Computed values

crystal, space group, system, functional, density of states within about 0.4 eV of the Fermi level [states/eV per atom]
ordered Hf0.8Zr0.2S1.8Te0.2, "P3m1, No. 156", "ε_[11-20] = -1.5%, uniaxial", r2SCAN+SOC, 0.164
Mg-Ag-Zn compound Mg2AgZn3, "R-3m, No. 166", -, DFT-PBEsol, 0.253